Simulation summary

formula & case & functional & remark & E$_{TS}$(covered) − E$_{TS}$(clean), both relative to the gas phase [eV] \\
\hline
the reaction MoH2Cp2* → MoH2(cyclo[CCHCHCHCH])(Cp)* + H* on Mo(110) precovered with 4.6 NH per nm² & 1.75 nm² cell & r2SCAN+rVV10//rev-vdW-DF2 & the same calculation in rev-vdW-DF2 missed its lab check on clean surfaces' barriers; the clean surface's value is doubtful & 1.04 \\